Computed values

Within hybrid DFT (HSE06), interstitial C near the interface of nitrided SiO2 on 4H-SiC(11-20) (5.3 Å into the amorphous SiO2 from interface 2, bonded to 1 O + 1 Si at charge +2, bonded to 1 O + 2 Si at charge -1) (remark: one site in one model; one charge is only metastable; includes a wider rearrangement of the stack; this method missed its lab check) is found to have a transition level above valence band of amorphous SiO2 (0/-1) of 6.00 eV and a transition level below conduction band of amorphous SiO2 (0/-1) of 1.47 eV.